antipolar orthorhombic (Pbca) Hf0.5Zr0.5O2 with La on 3.12% of the cation sites and H on 1.56% of the anion sites, stress-free, one quasi-random Zr16Hf15LaO63H cell | r²SCAN+rVV10 | effective coordination number of La: 7.0 | mean bond length of La: 2.360 Å | effective coordination number of Hf: 6.9 | mean bond length of Hf: 2.134 Å | effective coordination number of Zr: 6.8 | mean bond length of Zr: 2.149 Å